First-principles data

| Formula | Space group | System | Method | Remark | Result |
|---|---|---|---|---|---|
| InGaS2 | - | isolated sheet, 2L, θ = 0°, S aligned over a deeper S atom | PBE+D3(BJ) | - | binding energy per unit area between the two layers 0.283 J/m2 |
| CoPd | P-6m2 | - | DFT-PBE | - | average volume per atom 13.4 Å3/atom |
| Ga2AlInN2As2 | P3m1 | m/n superlattice, m = 2, n = 2 | DFT-PBEsol | - | average volume per atom 17.6 Å3/atom |
| Al2SbAs | P-4m2 | m/n superlattice, m = 1, n = 1 | MS2 | - | arithmetic mean of the Voigt and Reuss shear moduli 37.66 GPa; Young's modulus E in the Hill approximation 94.91 GPa; ν (Hill average) 0.260; empirically predicted hardness H_V 5.686 GPa; longitudinal acoustic velocity (polycrystalline average) 5.387 km/s; transverse sound velocity v_t of the polycrystalline aggregate 3.067 km/s |
| Hf4Pt2AlGa | Pmmm | m/n superlattice, m = 2, n = 2 | DFT (r2SCAN) | - | volumetric mass density 13.89 g cm⁻³; nearest-neighbor distance averaged over all atoms 2.890 Å; length of lattice vector a 3.114 Å; lattice parameter b 3.911 Å; cell length c 23.56 Å; mean interatomic distance between gallium and its 12 nearest neighbouring atoms 2.949 Å |
| BiSbTe3 | - | isolated sheet, two monolayers stacked with a 180° twist, tellurium above bismuth | PBE+D3(BJ) | doubtful | VBM depth below vacuum 4.89 eV |
| Zr4C2SeS | P-6m2 | m/n superlattice, m = 1, n = 1 | DFT (r2SCAN) | - | formation energy from the elements -1.51 eV/atom |
| indium monotelluride (InTe) | - | isolated sheet, parallel bilayer, Te-on-Te stacking | PBE+D3(BJ) | - | binding energy per unit area between the two layers 0.176 J/m2 |
| GaSe | - | sheet | hybrid DFT (HSE06) | - | E_vac − E_CBM 3.39 eV |
| InNb3 | Pm-3n | - | LAK | doubtful: the average over energy may be far from the value at the Fermi level itself, and can even change the other way | N(E) within ~0.4 eV of E_F 1.196 states/eV per atom |
| Cs2Ta2Se3S3 | P3m1 | m/n superlattice, m = 1, n = 1 | DFT-PBE | - | conduction-band effective mass 1.94 m0 |
| MoWGe2Si2 | Amm2 | m/n superlattice, m = 1, n = 1 | DFT (r2SCAN) | doubtful: it includes the strain energy of another functional's geometry | formation energy from the elements -0.17 eV/atom |
| YLuO3 | P3m1 | m/n superlattice, m = 3, n = 3 | mBJ | - | conduction-band effective mass 1.21 m0 |
| molybdenum diboride (MoB2) | P6_3/mmc | - | WC | - | N(E) within ~0.4 eV of E_F 0.266 states/eV per atom |
| VPO3 | - | isolated sheet, 2L, θ = 0°, O aligned over a deeper O atom | hybrid DFT (HSE06) | doubtful: the cells may be in different spin or electronic states, so their differences needn't come from the stated change | net magnetization 0.60 μB/atom |
| germanium carbide (GeC) | - | isolated sheet, parallel bilayer, C-on-Ge stacking | DFT (LDA) | doubtful | E_vac − E_CBM 3.23 eV |